DFT results

According to r2SCAN meta-GGA, an O atom (bonded to 1 Ga and 2 Zn; 2.81 Å from the defect) at an O vacancy holding one H (charge -1; as H on metal; the missing O was bonded to 2 Ga and 1 Zn; nearest metals Ga at 1.9 Å, Zn at 2.1 Å, Ga at 2.6 Å, Zn at 3.0 Å and Zn at 3.1 Å) in a-GaZnO (Ga:Zn = 1:1) (remark: such values missed their lab check; a learned potential made the glass; metals trap two of the electrons) has a NQCC C_Q for ¹⁷O of 4.02 MHz and an asymmetry ηQ of the quadrupole coupling tensor of 0.45.
At the LAK on r2SCAN geometries level, an O atom (bonded to 2 Ga and 1 Zn; 3.85 Å from the defect) at an O vacancy (charge +2; the missing O was bonded to 2 Ga and 1 Zn; nearest metals Ga at 1.9 Å, Ga at 2.2 Å, Zn at 2.5 Å, Ga at 3.4 Å and Ga at 3.5 Å) in amorphous Ga-Zn oxide (Ga:Zn = 2:1) (remark: such values missed their lab check; a learned potential made the glass) shows a NQCC C_Q for ¹⁷O of 4.85 MHz.
At the LAK on r2SCAN geometries level, an O atom (bonded to 2 In, 1 Ga and 1 Zn; 2.49 Å from the defect) at interstitial H (charge -1; as H on metal; nearest metals Ga at 1.9 Å, Ga at 2.0 Å, In at 2.0 Å, Zn at 2.6 Å and In at 3.3 Å) in amorphous oxide with a metal composition of In:Ga:Zn = 2:3:1 (remark: such values missed their lab check; a learned potential made the glass; usually not the lowest form at this charge; the sign means little, as η is near 1) shows a NQCC C_Q for ¹⁷O of -2.16 MHz.
According to LAK on r2SCAN geometries, an O atom (bonded to 3 Ga; 3.81 Å from the defect) at interstitial H (charge -1; as H on metal; nearest metals Ga at 1.7 Å, Ga at 1.9 Å, Ga at 2.7 Å, Ga at 3.3 Å and Ga at 3.4 Å) in a-GaZnO (Ga:Zn = 5:1) (remark: such values missed their lab check; a learned potential made the glass; usually not the lowest form at this charge) has a NQCC C_Q for ¹⁷O of 5.45 MHz.
At the HSE06 on r2SCAN geometries level, an O atom (bonded to 2 Ga and 1 Zn; to 1 In, 2 Ga and 1 Zn without the defect; 1.48 Å from the defect) at an O vacancy (charge +2; the missing O was bonded to 1 In, 1 Ga and 2 Zn; nearest metals Zn at 1.5 Å, Ga at 2.3 Å, In at 2.4 Å, Ga at 3.2 Å and Zn at 3.3 Å) in amorphous InGaZnO4 of low density (5.53 g/cm³) (remark: such values missed their lab check; a learned potential made the glass) shows a NQCC C_Q for ¹⁷O of 4.88 MHz.
At the r2SCAN meta-GGA level, an O atom (bonded to 3 Ga; 2.80 Å from the defect) at interstitial H (charge -1; as a hydroxyl; nearest metals Ga at 2.3 Å, Ga at 2.5 Å, Ga at 2.5 Å, Ga at 2.6 Å and Ga at 2.7 Å) in amorphous oxide with a metal composition of In:Ga:Zn = 1:4:1 (remark: such values missed their lab check; a learned potential made the glass; it may ionize in a larger cell; metals trap two of the electrons, and in HSE06 such forms are almost never as stable as charge +1) shows a NQCC C_Q for ¹⁷O of 5.30 MHz and an asymmetry ηQ of the quadrupole coupling tensor of 0.26.
According to LAK on r2SCAN geometries, an O atom (bonded to 3 In; 2.93 Å from the defect) at two interstitial H from a split H2 (charge 0; as one H on metal and a hydroxyl; the metals nearest to either H are Zn at 1.6 Å, Zn at 1.7 Å, In at 2.6 Å, Zn at 2.6 Å and In at 2.6 Å) in a-InZnO (In:Zn = 2:1) (remark: such values missed their lab check; a learned potential made the glass) has a NQCC C_Q for ¹⁷O of -2.85 MHz.
According to LAK on r2SCAN geometries, an O atom (bonded to 1 In and 3 Ga; to 1 In and 2 Ga without the defect; 3.54 Å from the defect) at an O vacancy holding two H (charge +2; as one H on metal and a hydroxyl; the missing O was bonded to 1 Ga and 3 Zn; nearest metals Zn at 1.8 Å, Zn at 1.9 Å, Ga at 2.2 Å, Zn at 2.9 Å and Ga at 3.3 Å) in amorphous oxide with a metal composition of In:Ga:Zn = 1:3:2 (remark: such values missed their lab check; a learned potential made the glass) has a NQCC C_Q for ¹⁷O of 1.71 MHz.
At the r2SCAN meta-GGA level, an O atom (bonded to 1 In and 3 Zn; 3.05 Å from the defect) at an O vacancy holding one H (charge +1; as H on metal; the missing O was bonded to 1 In and 2 Zn; nearest metals Zn at 1.7 Å, Zn at 1.7 Å, Zn at 2.8 Å, In at 3.0 Å and In at 3.3 Å) in amorphous In-Ga-Zn oxide (In:Ga:Zn = 1:1:4) (remark: such values missed their lab check; a learned potential made the glass; includes a lasting rearrangement of the glass) shows a NQCC C_Q for ¹⁷O of 1.12 MHz and an asymmetry ηQ of the quadrupole coupling tensor of 0.54.
According to LAK on r2SCAN geometries, an O atom (of a hydroxyl; neighbours Zn at 1.96 Å (which has 4 O), Ga at 2.15 Å (5 O), In at 2.31 Å (5 O); H at 0.991 Å; 0.99 Å from the defect) at interstitial H (charge -1; as a hydroxyl; nearest metals Ga at 2.4 Å, In at 2.5 Å, Ga at 2.5 Å, Zn at 2.6 Å and Zn at 2.6 Å) in amorphous oxide with a metal composition of In:Ga:Zn = 5:1:6 (remark: such values missed their lab check; a learned potential made the glass; it may ionize in a larger cell; metals trap two of the electrons, and in HSE06 such forms are almost never as stable as charge +1; includes a lasting rearrangement of the glass) has a NQCC C_Q for ¹⁷O of -5.40 MHz and an asymmetry ηQ of the quadrupole coupling tensor of 0.49.
At the LAK on r2SCAN geometries level, an O atom (bonded to 1 In and 3 Zn at 1.92 to 2.10 Å) in amorphous In-Zn oxide (In:Zn = 1:2) (defect-free, quenched sample 5) (remark: such values missed their lab check; a learned potential made the glass) shows a NQCC C_Q for ¹⁷O of -2.47 MHz.
According to r2SCAN meta-GGA, an O atom (bonded to 2 Ga and 1 Zn; 3.10 Å from the defect) at interstitial H (charge +1; as a hydroxyl; nearest metals Zn at 2.4 Å, Zn at 2.5 Å, Zn at 2.6 Å, Ga at 2.9 Å and Zn at 3.2 Å) in amorphous oxide with a metal composition of In:Ga:Zn = 2:1:3 (remark: such values missed their lab check; a learned potential made the glass; includes a lasting rearrangement of the glass) has a NQCC C_Q for ¹⁷O of 4.55 MHz and an asymmetry ηQ of the quadrupole coupling tensor of 0.59.
At the LAK on r2SCAN geometries level, an O atom (bonded to 1 In and 3 Zn; 2.81 Å from the defect) at an O vacancy holding one H (charge -1; as H on metal; the missing O was bonded to 2 In and 2 Zn; nearest metals Zn at 1.9 Å, In at 1.9 Å, Zn at 2.1 Å, In at 2.4 Å and Zn at 2.7 Å) in a-InZnO (In:Zn = 1:3) (remark: such values missed their lab check; a learned potential made the glass; it may ionize in a larger cell; metals trap two of the electrons, and in HSE06 such forms are almost never as stable as charge +1) shows a NQCC C_Q for ¹⁷O of 2.81 MHz.
At the LAK on r2SCAN geometries level, an O atom (bonded to 3 Ga; 3.83 Å from the defect) at interstitial H (charge -1; as H on metal; nearest metals Ga at 1.6 Å, Ga at 1.8 Å, Ga at 3.3 Å, Ga at 3.3 Å and Ga at 3.4 Å) in amorphous Ga2O3 (remark: such values missed their lab check; a learned potential made the glass; usually not the lowest form at this charge) shows a NQCC C_Q for ¹⁷O of 4.25 MHz.
At the LAK on r2SCAN geometries level, an O atom (bonded to 1 In and 3 Ga at 1.97 to 2.28 Å) in a-InGaO (In:Ga = 1:1) (defect-free quenched configuration #6) (remark: such values missed their lab check; a learned potential made the glass) shows a NQCC C_Q for ¹⁷O of 3.53 MHz.
At the LAK on r2SCAN geometries level, an O atom (bonded to 1 Ga and 3 Zn; 2.75 Å from the defect) at interstitial H (charge +1; as a hydroxyl; nearest metals Zn at 2.4 Å, Zn at 2.4 Å, Zn at 2.5 Å, In at 2.8 Å and Ga at 2.8 Å) in amorphous In-Ga-Zn oxide (In:Ga:Zn = 1:3:6) (remark: such values missed their lab check; a learned potential made the glass; includes a lasting rearrangement of the glass) shows a NQCC C_Q for ¹⁷O of -1.84 MHz.